{"compound": "β-Si3N4", "system": "point defect Rh(i), charge +1, spin 1, about S6 symmetry, nucleus: Si with 4 N at 1.71 to 1.76 Å, 2.81 Å from the atom with the most spin, mean of 6 alike", "method": "HSE06 hybrid DFT", "remark": "the isotropic part lacks core polarization", "isotropic hyperfine constant a(²⁹Si) [MHz]": 0.69, "anisotropic HF interaction constant b for ²⁹Si (defined by A∥ = a + 2b) [MHz]": -0.56}